Simulation summary

With CCSD(T)//ωB97X-D3(BJ), we obtain for the gas-phase dissociative ionization e⁻ + W(O)H → WO + H⁺ + 2 e⁻ (remark: not checked against measurements; some of this molecule's thresholds have a large triples correction; a ground state's spin is unsure) a 0 K thermochemical limit for the reaction of 16.18 eV.
With ωB97M-V//ωB97X-D3(BJ), we obtain for the gas-phase dissociative ionization e⁻ + nHexNH2 → CH3CH2CH2CH2CH2CH2NH + H⁺ + 2 e⁻ (parent molecule: hexylamine) a 0 K thermochemical limit for the reaction of 17.66 eV.